Pt in Fm-3m, substitutional In on the Pt site at the 1/2⟨110⟩ edge dislocation, Burgers vector b = 1/2⟨110⟩, ξ = ⟨112⟩, glide on (111), linear defect density of 1 per 9.6 Å; GGA-PBEsol; distance from In to its nearest atom (in the bulk): 2.78 Å; Löwdin charge of In (in the bulk): -0.67 e